{"compound": "Be₂MgS₃(0 1 0) surface", "space_group": "#9", "system": "10.9 Å film", "method": "HSE06", "surface energy [J/m2]": 0.6}
{"compound": "corundum-type Ti₂O₃", "space_group": "#167", "system": "rhenium-on-titanium substitution, 1 in 16", "method": "r²SCAN+D3(BJ)", "density of states within about 0.4 eV of the Fermi level [states/eV per atom]": 0.450}
{"compound": "MnCaCl₆", "space_group": "#5", "system": "neutral chlorine vacancy (site 2 of 3), 32-atom cell", "method": "r²SCAN+rVV10", "largest shift of a host atom [Å]": 0.993}
{"compound": "ordered Ga₀.₅Al₀.₅As₀.₂₅Sb₀.₇₅", "space_group": "#6", "system": "germanium-on-gallium substitution (site 4 of 4), 1 in 8", "method": "r²SCAN+SOC", "remark": "doubtful: it includes the strain energy of another functional's geometry", "substitution energy [eV]": 1.2}
{"compound": "Ti₂HfBa₃O₉", "space_group": "#164", "system": "nickel-on-titanium substitution, 1 in 4", "method": "r²SCAN", "substitution energy [eV]": 8.5}
{"compound": "In₂GeTe₆(1 0 0) surface", "space_group": "#15", "system": "12.4 Å film", "method": "GGA-PBEsol", "mean distance to the nearest neighbour [Å]": 2.713, "distance between the film's outermost nuclei [Å]": 11.26, "shortest distance between two atoms [Å]": 2.531}
{"compound": "In3NAsSb", "space_group": "Imm2", "method": "GGA-PBEsol", "remark": "doubtful: it relaxed to a cell whose proportions differ from the given one's by over 8%", "density of states within about 0.4 eV of the Fermi level [states/eV per atom]": 0.247}
{"compound": "Hg₂Yb", "space_group": "#191", "method": "GAM", "remark": "doubtful: it includes the strain energy of another functional's geometry", "formation energy [eV/atom]": 0.0}
{"compound": "Zn₂ZrSc", "space_group": "#123", "system": "neutral zinc-on-zirconium antisite defect, 32-atom cell", "method": "r²SCAN", "remark": "doubtful: the result may have an error that comes from the set-up or the analysis", "mean outward shift of the defect site's first shell of neighbours [Å]": -0.065}
{"compound": "Ga₂Ir₃La₃", "space_group": "#11", "system": "neutral lanthanum vacancy (8-fold site), 32-atom cell", "method": "r²SCAN+SOC", "density of states within about 0.4 eV of the Fermi level [states/eV per atom]": 0.615}
{"compound": "ReRbO₄(0 0 1) surface", "space_group": "#88", "system": "6.5 Å film", "method": "GW (G₀W₀@r²SCAN)", "computed band gap [eV]": 8.7}
{"compound": "In5PAs4", "space_group": "Imm2", "system": "(100) surface, 8.6 Å film", "method": "r²SCAN", "computed smallest direct gap [eV]": 1.245}
{"compound": "ilmenite NbLiO₃", "system": "scandium-on-niobium substitution, 1 in 8", "method": "r²SCAN", "net spin moment of the cell [μB]": 2, "largest spin moment on one atom [μB]": 0.484}
{"compound": "NiB", "space_group": "#63", "system": "phosphorus-on-boron substitution, 1 in 12", "method": "PBEsol+DMFT", "largest lasting moment of a d shell in the paramagnet [μB]": 0.049, "largest instantaneous moment of a d shell [μB]": 1.056}
{"compound": "TlCs₂Sb(0 1 0) surface", "space_group": "#11", "system": "4.7 Å film", "method": "GGA-PBEsol", "surface energy [J/m2]": 0.2}
{"compound": "Cu₃CoTi₄", "space_group": "#107", "method": "r²SCAN+rVV10", "density of states within about 0.2 eV of the Fermi level [states/eV per atom]": 0.780}
{"compound": "HfSrP₂(112̄0) surface", "space_group": "#160", "system": "5.7 Å film", "method": "r²SCAN", "surface energy [J/m2]": 1.2}
{"compound": "Bi₂Se₂Te", "space_group": "#160", "system": "atomically thin sheet, 3 layers", "method": "HSE06+D3", "remark": "doubtful", "electron affinity [eV]": 4.4}
{"compound": "ordered W₀.₂Mo₀.₈Rh", "space_group": "#123", "system": "hafnium-on-molybdenum substitution (site 2 of 2), 25% Hf", "method": "r²SCAN+rVV10", "density of states within about 0.4 eV of the Fermi level [states/eV per atom]": 0.648}
{"compound": "ScZrSnC", "space_group": "P63mc", "system": "(11-20) surface, 6.7 Å film", "method": "GAM", "remark": "doubtful: it includes the strain energy of another functional's geometry", "surface energy [J/m2]": 1.8}
{"compound": "wurtzite GaP", "space_group": "P63mc", "system": "(11-20) surface, 7.7 Å film", "method": "LDA", "electron affinity [eV]": 3.9, "measured": "GaP (zincblende, F-43m): electron affinity 3.8 eV (298 K)"}
{"compound": "Al₄PtRu₃", "space_group": "#166", "system": "neutral aluminum-on-ruthenium antisite defect (8-fold site), 32-atom cell", "method": "r²SCAN", "density of states within about 0.4 eV of the Fermi level [states/eV per atom]": 0.187}
{"compound": "NbTa₂B₆", "space_group": "#162", "system": "neutral boron vacancy, 27-atom cell, from the pure elements", "method": "TPSS", "remark": "doubtful: it includes the strain energy of another functional's geometry", "formation energy [eV]": 0.0}
{"compound": "Ba₂SiSe₂S₂", "space_group": "#11", "method": "revM11", "computed band gap [eV]": 8.1}